DFT results

Q: What does r²SCAN-L give for substitutional O on the N site (O_N) in Zr₄GaPN₂ (space group P6̄m2, no. 187) (1/8 substitution)?
A: The density of states within about 0.4 eV of the Fermi level is 0.344 states/eV per atom.

Q: What does HSE give for substitutional Bi on the Ni site (Bi_Ni) in LaNiO₃ (space group R3̄c, no. 167) (1/8 substitution)?
A: The density of states within about 0.4 eV of the Fermi level is 0.167 states/eV per atom.

Task: estimate the r²SCAN+SOC result for Hf₆CN₂ (space group P3̄1m, no. 162).
Answer: volume 16 Å³/atom

Task: estimate the HSE result for the (010) surface of double perovskite MgLa₂RhO₆ (8.4 Å thick).
Answer: calculated band gap 1.5 eV

Task: estimate the GGA-PBEsol result for a neutral vacant Cu site (Va_Cu) in Mg₂IrCuO₆ (space group R3, no. 146) (40-atom simulation cell, with respect to the elemental phases).
Answer: defect formation energy 2.6 eV

Task: estimate the GGA-PBEsol result for the (100) surface of B₂NP (space group Pmn2₁, no. 31) (12.9 Å thick).
Answer: electron affinity 4.0 eV

Q: What does HSE give for LaY3Cu4S4Te4 (space group P1)?
A: The bulk modulus is 66 GPa.

Q: What does r²SCAN give for a neutral vacant Co site (Va_Co) in CoPtNi₃Al₃ (space group P4mm, no. 99) (calculated in a cell of 32 atoms)?
A: The density of states within about 0.4 eV of the Fermi level is 0.680 states/eV per atom.

Task: estimate the r²SCAN result for palladium monotelluride (space group R3̄m, no. 166).
Answer: density of states within about 0.4 eV of the Fermi level 0.489 states/eV per atom

Task: estimate the r²SCAN result for a neutral vacant La site (Va_La) in CaLaN₄ (space group C2, no. 5) (calculated in a cell of 24 atoms).
Answer: density of states within about 0.4 eV of the Fermi level 0.436 states/eV per atom

Q: What does PBEsol+SOC give for substitutional As on the Ge site (As_Ge) in Hf₂Ge (space group I4/mcm, no. 140) (1/8 substitution)?
A: The density of states within about 0.4 eV of the Fermi level is 0.434 states/eV per atom.

Task: estimate the HSE result for the (100) surface of Zn5STe4 (space group Imm2) (6.3 Å film).
Answer: electron affinity 3.3 eV